Calculated properties

half-Heusler TaCoSn (F-43m) / DFT-PBEsol / elastic constant C44: 81.14 GPa / Poisson's ratio (Hill average): 0.282 / longitudinal speed of sound in a polycrystal: 5.120 km/s / transverse speed of sound in a polycrystal: 2.821 km/s / elastic Debye temperature: 363.8 K
Pb2SnSSe2 (P-3m1) / PET-MAD-S 1.6 (machine-learned potential) / elastic constant C44: 39.21 GPa / Poisson's ratio (Hill average): 0.290 / longitudinal speed of sound in a polycrystal: 3.430 km/s / transverse speed of sound in a polycrystal: 1.866 km/s / elastic Debye temperature: 204.3 K
Mg3Cd2ZnTe6 (P3m1) / PET-OMat-S+D3(BJ) (machine-learned potential) / elastic constant C44: 9.90 GPa / Poisson's ratio (Hill average): 0.364 / longitudinal speed of sound in a polycrystal: 3.412 km/s / transverse speed of sound in a polycrystal: 1.576 km/s / elastic Debye temperature: 165.2 K
Hg4MgS4Se (R3m) / DFT-PBEsol / elastic constant C44: 13.20 GPa / Poisson's ratio (Hill average): 0.376 / longitudinal speed of sound in a polycrystal: 3.405 km/s / transverse speed of sound in a polycrystal: 1.520 km/s / elastic Debye temperature: 173.5 K
CuGaSn2O6 (R3) / DFT-PBEsol / elastic constant C44: 42.91 GPa / Poisson's ratio (Hill average): 0.334 / longitudinal speed of sound in a polycrystal: 5.864 km/s / transverse speed of sound in a polycrystal: 2.925 km/s / elastic Debye temperature: 435.0 K
Rb2CdCl2Br2 (I4/mmm) / PET-OMat-S+D3(BJ) (machine-learned potential) / elastic constant C44: 3.24 GPa / Poisson's ratio (Hill average): 0.342 / longitudinal speed of sound in a polycrystal: 2.837 km/s / transverse speed of sound in a polycrystal: 1.389 km/s / elastic Debye temperature: 144.4 K
Mg2ScAu (F-43m) / DFT-HSE06 / elastic constant C44: 66.14 GPa / Poisson's ratio (Hill average): 0.272 / longitudinal speed of sound in a polycrystal: 4.423 km/s / transverse speed of sound in a polycrystal: 2.476 km/s / elastic Debye temperature: 306.0 K
LiIn5 (P4/mmm) / PET-OMat-S (machine-learned potential) / elastic constant C44: 8.67 GPa / Poisson's ratio (Hill average): 0.385 / longitudinal speed of sound in a polycrystal: 2.606 km/s / transverse speed of sound in a polycrystal: 1.126 km/s / elastic Debye temperature: 129.6 K
ScGaCO (P63mc) / MACE-MPA-0 (machine-learned potential) / elastic constant C44: 70.74 GPa / Poisson's ratio (Hill average): 0.281 / longitudinal speed of sound in a polycrystal: 7.551 km/s / transverse speed of sound in a polycrystal: 4.167 km/s / elastic Debye temperature: 604.6 K
CaTlN (P4/nmm) / PET-OMAD-S (machine-learned potential) / elastic constant C44: 45.63 GPa / Poisson's ratio (Hill average): 0.235 / longitudinal speed of sound in a polycrystal: 4.061 km/s / transverse speed of sound in a polycrystal: 2.391 km/s / elastic Debye temperature: 296.3 K
MgBeGe2P4 (I-4) / PET-OMAD-S (machine-learned potential) / elastic constant C44: 50.70 GPa / Poisson's ratio (Hill average): 0.282 / longitudinal speed of sound in a polycrystal: 6.330 km/s / transverse speed of sound in a polycrystal: 3.485 km/s / elastic Debye temperature: 429.4 K
Ti2MoRu (Fm-3m) / DFT-PBEsol / elastic constant C44: 57.29 GPa / Drude plasma energy (mean over directions): 7.294 eV / resistivity times mean free path, ρλ (mean over directions): 5.855 10⁻¹⁶ Ω m² / Poisson's ratio (Hill average): 0.344 / longitudinal speed of sound in a polycrystal: 6.077 km/s / transverse speed of sound in a polycrystal: 2.966 km/s